First-principles data

HSE06 on r²SCAN geometries gives a Ga atom (bonded to 4 O at 1.80 to 1.89 Å) (the higher in coupling of 2 such) in low-density amorphous InGaZnO$_{4}$ (5.53 g/cm³) (pristine, quenched model 5) (remark: such values missed their lab check; a learned potential made the glass) a C_Q (e²qQ/h) of ⁷¹Ga of 25.6 MHz.